HSE06 hybrid DFT gives interstitial H near the interface of amorphous La2O3 on amorphous SiO2 (1.6 Å into the amorphous La2O3 from interface 1, bonded to 1 La + 1 O at charge +1, bonded to 3 La at charge -1) (remark: one site in one model; one charge is only metastable; the H stays a proton, with its electrons on the stack's own atoms; its depth differs with its charge; this method missed its lab check) a transition level above valence band of amorphous La2O3 (+1/0) of 4.92 eV, a transition level below conduction band of amorphous La2O3 (+1/0) of -0.20 eV, a transition level above valence band of amorphous SiO2 (+1/0) of 7.00 eV and a transition level below conduction band of amorphous SiO2 (+1/0) of 0.47 eV.